- HfO₂ (space group Pca2₁), Alᵢ center: HSE06 hybrid DFT distance from the Al atom to its nearest neighbour, O (charge +3) 1.81 Å, distance from the Al atom to its nearest neighbour, O (charge +1) 1.79 Å, distance from the Al atom to its nearest neighbour, O (charge -1) 1.83 Å
- SiI on the Si-terminated PtSi(011) surface (axes b < a < c): rev-vdW-DF2 (remark: some starts fell apart, so it may be short-lived) net Bader charge on the adsorbate 0.42 e, work function change on adsorption (one adsorbate per 1.58 nm²) -0.02 eV, highest harmonic wavenumber of the adsorbate 387 cm-1
- AlN(0001) with its top Al layer fully capped by NH₂ and NH₃ in a 3:1 ratio, surface N atom (bonded to 3 H and Al; donating 2 H bonds to F, donating 2 H bonds to N; level with the adsorbate-free surface's top heavy atom) beside reacted hexafluorobutadiene (split into C4HF5 (with H from the slab, on N) and F (with no bond to the surface)), adsorbate coverage of 1.00 per nm²: r2SCAN ΔSCF on r2SCAN+rVV10 geometries (remark: its lab check passed, but had no case like this; the slab has an unscreened polarization field; other products may be lower) final-state (screening) part of the N 1s shift (relative to the substrate's own line) 1.18 eV
- aqueous cleavage of the Si-Si bond of SiH3-SiH3 (a cluster model of silicon) by water, in neat water with 3 additional explicit waters, direct route without adduct formation: ωB97M-V/SMD//B3LYP-D4 (remark: this method missed its lab check; in ωB97M-V/SMD it lies below a neighboring minimum, so is no barrier from that side) Gibbs energy of the second transition state relative to the separated reactants (2 H transfers, 25 °C) 106.4 kJ/mol
- surface reaction TiI₄(ads) + SiCl₃(ads) → TiI₃(ads) + SiCl₃I(ads) on Si-terminated C54 TiSi₂(111): harmonic transition-state theory on optB88-vdW//rev-vdW-DF2 (remark: the same calculation in rev-vdW-DF2 missed its lab check on barriers; close to its periodic image, so may depend on the cell's size; only an estimate, as no saddle converged; further bonds break past the saddle) log10 of the forward rate constant in s⁻¹ (200 °C, per site at unit coverages) 5.2, log10 of the forward rate constant in s⁻¹ (300 °C, per site at unit coverages) 6.4, log10 of the forward rate constant in s⁻¹ (400 °C, per site at unit coverages) 7.3, log10 of the backward rate constant in s⁻¹ (300 °C, per site at unit coverages) 10.2
- an O vacancy in a stack of orthorhombic Hf0.5Zr0.5O2 between W(001) electrodes with 6.0 more O per nm², 3.9 Å from the electrode's outer plane at interface 2, in the orthorhombic Hf0.5Zr0.5O2, at a site bonded to 2 Hf + 1 Zr, 7.5×10¹³ per cm²: r2SCAN meta-GGA (remark: one site in one model; includes a wider rearrangement of the stack; only its sign was checked against measurements) shift of the electron barrier (positive if the effective work function rises) 0.04 eV
- β-Si₃N₄, Ge_N center, charge -2, spin 1/2, on the N site with 3 Si at a mean 1.74 Å, about Cs symmetry, nucleus: Si with 4 N at 1.67 to 1.74 Å, 3.05 Å from the atom with the most spin, mean of 2 alike: DD-PBE0 on HSE06 geometries (remark: this charge is never the stable one) net spin on the atom (in its Voronoi cell) 0.032 electrons
- wurtzite BeO, v_O–v_Be pair, net charge 0 e: r2SCAN meta-GGA Bader charge of O (mean over 3 atoms 2.2 Å from the defect's centre) -1.69 e, Bader charge of Be (mean over 2 atoms 2.4 Å from the defect's centre) 1.71 e, Bader charge of Be (one atom 2.5 Å from the defect's centre) 1.71 e, Bader charge of Be (one atom 2.6 Å from the defect's centre) 1.72 e, Bader charge of Be (mean over 4 atoms 2.8 Å from the defect's centre) 1.72 e, Bader charge of Be (mean over 2 atoms 3.1 Å from the defect's centre) 1.72 e
- bond scission of adsorbed CH₃C that gives CH₂C* and H* on ruthenium (0001): harmonic transition-state theory on r2SCAN+rVV10//rev-vdW-DF2 (remark: the same calculation in rev-vdW-DF2 missed its lab check on barriers) log10 of the forward rate constant in s⁻¹ (200 °C) 8.8, log10 of the forward rate constant in s⁻¹ (300 °C) 9.3, log10 of the forward rate constant in s⁻¹ (400 °C) 9.8, log10 of the backward rate constant in s⁻¹ (300 °C, per site at unit coverages) 7.7
- polar orthorhombic (Pca21) ZrO2 with Ce on 12.5% of the cation sites, with the dopants clustered on neighbouring sites, stress-free, Zr28Ce4O64 cell, uniform polarization reversal through the tetragonal structure: HSE06 on r2SCAN+rVV10 geometries calculated band gap (at the transition state) 4.02 eV
- amorphous gallium zinc oxide with an atomic Ga:Zn ratio of 1:1, O vacancy (charge +1; the missing O was bonded to 1 Ga and 2 Zn; nearest metals Ga at 1.6 Å, Zn at 1.6 Å, Zn at 2.5 Å, Ga at 3.3 Å and Ga at 3.3 Å): LAK on r2SCAN geometries (remark: not checked against measurements; a learned potential made the glass; this form is never the stable one in HSE06) standard deviation of the whole ESR pattern from In, Ga and H hyperfine splittings 50.8 mT, standard deviation of the whole ESR pattern from In, Ga and H hyperfine splittings (without the nucleus that adds most) 2.6 mT, participation ratio of the spin (as a share of a cell of about 160 atoms) 0.047
- α-quartz SiO2(0001) with 9.7 geminal silanols per nm², then modified (added HCl: 0.7 per nm²), recoil ejection of HCl from the surface, kick along the outward normal to the group HCl as a whole, which has no covalent bonds to the surface and whose Cl is outermost, 1.44 nm² cell at 0 K, one trajectory after a recoil of 0.4004 eV: r2SCAN molecular dynamics force pulling the HCl back (at 37.3 fs) 0.31 eV/Å, force pulling the HCl back (at 83.8 fs) 0.25 eV/Å, force pulling the HCl back (at 157.3 fs) 0.07 eV/Å
- amorphous TiO₂ surface bearing 4.1 OH groups per nm², reaction O-H* + Hf(NMe2)4 → O-Hf(NMe2)3* + HNMe2 (Hf(NMe2)4 = tetrakis(dimethylamido)hafnium), 1.46 nm² periodic slab model: HSE06-D3(BJ)//r2SCAN+rVV10 (remark: r2SCAN+rVV10 missed its lab check on barriers; one patch of a glass that a learned potential made) activation barrier (from the adsorbed state) 0.17 eV, transition-state energy (relative to the separated reactants) -2.32 eV
- reaction SiF₂(OSiH₃)₂ + H₂O → SiH₃(OH) + SiF₂(OH)(OSiH₃) in aqueous solution, undissociated species, c = 1 mol/L, pure H2O as implicit solvent only: ωB97M-V/SMD//B3LYP-D4 (remark: checked against only a few measurements) Gibbs energy of reaction at 25 °C 6.5 kJ/mol, electronic energy of reaction 17.1 kJ/mol
- clean Pt(111) surface, reaction [C2H4O]H* + MoCl5 → [C2H4O]MoCl4* + HCl at a full inhibitor layer of ethanol (bound by EtOH → C2H5O* + ½ H2; 4.2 per nm²), lateral cell area 1.67 nm², under 10 Pa of gas: transition-state theory on r2SCAN+rVV10 (remark: not checked against measurements; the reference layer relaxed to a lower form; with estimated vibrations) log10 of the net rate per site in s⁻¹, ignoring competing reactions (250 °C) 1.5, log10 of the net rate per site in s⁻¹, ignoring competing reactions (400 °C) 1.1, log10 of the net rate per site in s⁻¹, ignoring competing reactions (550 °C) 0.7
- gas-phase reaction ZnHEt → ZnH2 + C2H4: PBE0-D3(BJ) (remark: not checked against measurements) activation enthalpy at 298 K (one step) 181.2 kJ/mol, activation entropy at 298 K and 1 bar (one step) -10 J/(mol K)
- bare Cu(111), reaction RuO4 → RuO3* + O* at a full inhibitor layer of HCOOH (bound by HCOOH → CHO2* + ½ H2; 6.7 per nm²), 1.48 nm² cell: r2SCAN+rVV10 (remark: a surface atom is drawn up, over an unknown barrier; an unconfirmed saddle; the inhibitors move aside, over an unknown barrier) reacting Ru-O distance at the transition state 2.52 Å, reacting Ru-Cu distance at the transition state 2.40 Å, reacting O-Cu distance at the transition state 1.88 Å
- Rh (space group Fm3̄m), under [110] uniaxial tensile stress: RPBE true tensile stress (at 1% tensile strain) 3.59 GPa, true tensile stress (at 2.5% tensile strain) 8.22 GPa, true tensile stress (at 5% tensile strain) 13.9 GPa, true tensile stress (at 7.5% tensile strain) 17.0 GPa, true tensile stress (at 8.8% tensile strain) 17.7 GPa, true tensile stress (at 10% tensile strain) 17.9 GPa
- adsorbed F atom (F_ad) on free-standing monolayer 1T-SnSe₂: dielectric-dependent range-separated hybrid r2SCAN (remark: a further charge may be stable; a charge is only barely stable) highest stable charge 2 e, lowest stable charge -1 e
- isolated system of one neutral lithium atom and one neutral tungsten atom, lowest state found, a positive value means W is the positive end of the dipole: scalar-relativistic r2SCAN dipole moment (0.125 Å apart) -0.06 D, dipole moment (0.15 Å apart) -0.07 D, dipole moment (0.2 Å apart) -0.04 D, dipole moment (0.25 Å apart) 0.02 D, dipole moment (0.3 Å apart) 0.10 D, dipole moment (0.35 Å apart) 0.18 D
- gas-phase reaction AlBr3(NMe3) → AlBr3 + NMe3: a collision-limit estimate on r2SCAN-D4//PBE0-D3(BJ) (remark: not checked against measurements) log10 of an upper bound on the high-pressure rate constant in s⁻¹ (200 °C) 0.2, log10 of an upper bound on the high-pressure rate constant in s⁻¹ (300 °C) 3.5, log10 of an upper bound on the high-pressure rate constant in s⁻¹ (400 °C) 5.8
- amorphous indium zinc oxide with an atomic In:Zn ratio of 1:5, Zn atom (bonded to 4 O at 1.91 to 1.98 Å) (the lower in coupling of 2 such), defect-free quenched configuration #2: r2SCAN meta-GGA (remark: such values missed their lab check; a learned potential made the glass) quadrupole coupling C_Q of ⁶⁷Zn 12.6 MHz, field-gradient asymmetry η 0.48
- water-solvated [RuF₂(OH)₂(H₂O)₂] complex, octahedral coordination, spin triplet: B3LYP-D4/C-PCM with 12 explicit outer waters mean bond length from Ru to F 1.917 Å, mean bond length from Ru to hydroxide 1.941 Å, mean bond length from Ru to water 2.092 Å, number of hydrogen bonds donated to the outer waters 5, number of hydrogen bonds accepted from the outer waters 4
- Mo(111) with adsorbed SiHOH: RPBE//rev-vdW-DF2 (remark: the same calculation in rev-vdW-DF2 missed its lab check) formation energy (against H2O(g), SiH4(g) and H2(g)) -2.29 eV